O₅Pr₂S₂Ti₂ (I4/mmm, #139); DFT-r2SCAN (remark: 4f levels left out); gap slope with pressure 5.2 meV/GPa; theoretical gap slope with log volume -0.67 eV; theoretical least direct gap slope with log volume -0.67 eV; hydrostatic bulk modulus 130 GPa
LaNOSr (R3m, #160); DFT-r2SCAN; gap slope with pressure -30.8 meV/GPa; theoretical gap slope with log volume 3.18 eV; theoretical least direct gap slope with log volume 3.27 eV; hydrostatic bulk modulus 104 GPa
AgBaO₈S₂ (C2/m, #12); DFT-r2SCAN; gap slope with pressure -9.1 meV/GPa; theoretical gap slope with log volume 0.31 eV; theoretical least direct gap slope with log volume -0.07 eV; log moment slope with log volume 0.28; hydrostatic bulk modulus 34.3 GPa
Al4GeS4 (Pa-3); DFT-r2SCAN; gap slope with pressure -0.5 meV/GPa; theoretical gap slope with log volume 0.02 eV; theoretical least direct gap slope with log volume -0.06 eV; hydrostatic bulk modulus 42.5 GPa
CaLiP (Pnma, #62); DFT-r2SCAN; gap slope with pressure -62.5 meV/GPa; theoretical gap slope with log volume 3.02 eV; theoretical least direct gap slope with log volume 3.02 eV; hydrostatic bulk modulus 48.4 GPa
LiPaS₄Tl₂ (P2/m, #10); r2SCAN+rVV10; gap slope with pressure -34.6 meV/GPa; theoretical gap slope with log volume 1.43 eV; theoretical least direct gap slope with log volume 0.88 eV; hydrostatic bulk modulus 41.4 GPa
BiCrGeO6 (P42nm); r2SCAN+U; gap slope with pressure 20.6 meV/GPa; theoretical gap slope with log volume -4.14 eV; theoretical least direct gap slope with log volume -4.15 eV; log moment slope with log volume 0.20; hydrostatic bulk modulus 201 GPa
LaSSe (P2₁/c, #14); DFT-r2SCAN; gap slope with pressure -67.5 meV/GPa; theoretical gap slope with log volume 4.71 eV; theoretical least direct gap slope with log volume 3.34 eV; hydrostatic bulk modulus 69.8 GPa